Computed values

| compound | symmetry | functional | remark | electron band mass [m_e] |
|---|---|---|---|---|
| Ti₂N₂O | #139 | DFT-r2SCAN | doubtful | 0.31 |